Computed values

r2SCAN+rVV10 run on rhombohedral SnSbTe3 (R-3) finished: ΔH_f = -0.13 eV atom⁻¹
revTPSS run on B19 MoIr finished: ΔH_f = -0.33 eV atom⁻¹
r2SCAN+rVV10 run on Tl2S (P31m) finished: ΔH_f = -0.42 eV atom⁻¹; vs lab value: Tl2S (R-3): formation enthalpy = -97.1 kJ/mol, or -0.335 eV/atom (298 K)
r2SCAN+rVV10 run on monoclinic Cu2HfTe3 (C2/m) finished: mean surface energy of the equilibrium morphology = 0.47 J/m2, largest {hkl} Wulff area fraction = 34 %, flatness of the crystal's equilibrium form = 1.522, particle elongation (Gibbs–Wulff construction) = 1.4, equilibrium morphology sphericity = 0.84, formation energy at a particle size of 5 nm = -0.445 eV atom⁻¹
r2SCAN meta-GGA run on MgZrN2 (I41/amd) finished: mass density = 5.21 g/cc, formation energy ΔE_cp relative to the most competing phases = -112 meV atom⁻¹, atomization energy per atom = 5.85 eV atom⁻¹
r2SCAN meta-GGA run on triclinic Sc24Al40O95S (P1) finished: atomic volume = 10.0 Å3/atom
r2SCAN meta-GGA run on tetragonal ZnZr8N4 (I4/m), anion: N finished: energy change on hydrolysis to give NH3 = -2.83 eV per H₂O
DFT (PBEsol) run on tetragonal Sc2Co5GaB2 (P4/mbm) finished: mass density = 7.27 g/cc, formation energy ΔE_cp relative to the most competing phases = -57 meV atom⁻¹, D(E_F) = 0.41 per eV per atom